LDA (VWN) predicts that ordered Sc0.25Ga0.75N in P-43m (remark: doubtful: it includes the strain energy of another functional's geometry) has an energy of mixing ΔE_mix (reference states: ScN and GaN, both in space group F-43m) of 67.00 meV atom⁻¹.